Computed values

## splitting of Nb(CH2)(CH3)* into Nb(CH3)* and CH2* on the NbSi2(10-12) surface with silicon as the outermost layer
RPBE//rev-vdW-DF2 results
activation energy from the adsorbed reactant: 0.79 eV

## C2H4* → 2 CH2* on Ru(10-15)
optB88-vdW//rev-vdW-DF2 results
remark: the same calculation in rev-vdW-DF2 missed its lab check
activation energy from the adsorbed reactant: 1.08 eV
transition-state energy relative to the gas-phase reactant: -0.62 eV

## Al–Cl bond cleavage (Al(CH3CH(CH2)CH3)3Cl* → Al(CH3CH(CH2)CH3)3* + Cl*) on the Al/Ir termination of IrAl(110)
optB88-vdW//rev-vdW-DF2 results
remark: the same calculation in rev-vdW-DF2 missed its lab check; a bond is so stretched that an adsorbate may be little more than its pieces; the barrier may be far too high, as the path may not begin at the reactant's lowest pose; only an estimate, as no saddle converged
activation energy from the adsorbed reactant: 0.74 eV

## CNH_ads → CN_ads + H_ads on aluminum-terminated Al3Ta(110)
rev-vdW-DF2 results
remark: this method missed its lab check
activation energy from the adsorbed reactant: 1.04 eV

## splitting of CH2CH* into CH2* and CH* on the Mo5Si3(110) surface with silicon as the outermost layer
r2SCAN+rVV10//rev-vdW-DF2 results
remark: the same calculation in rev-vdW-DF2 missed its lab check
activation energy from the adsorbed reactant: 0.95 eV

## surface reaction CH2CNCH_ads → CHCNCH_ads + H_ads on single-crystal Ir(111)
rev-vdW-DF2 results
remark: this method missed its lab check
activation energy from the adsorbed reactant: 0.41 eV

## the reaction NO* → N* + O* on Co/Si-terminated CoSi(100)
rev-vdW-DF2 results
remark: this method missed its lab check
activation energy from the adsorbed reactant: 0.94 eV

## formation of surface-bound C6H6 and O from adsorbed cyclo[CH(O)CHCHCHCHCH] on Rh(111)
rev-vdW-DF2 results
remark: this method missed its lab check
activation energy from the adsorbed reactant: 0.68 eV